Task: estimate the the study of a defect (r2SCAN, against HSE06's band edges) result for interstitial Cd in Sc2Se2S (space group C2/m).
Answer: defect's formation energy in mid-gap, under the growth that favours it -0.22 eV and interstitial's formation energy in mid-gap, from its element -0.24 eV

Task: estimate the the study of a defect (r2SCAN+rVV10, against HSE06's band edges) result for Mg_i in CdIn4As4Se (space group R3m).
Answer: defect's formation energy in mid-gap, under the growth that favours it 0.70 eV and interstitial's formation energy in mid-gap, from its element -0.79 eV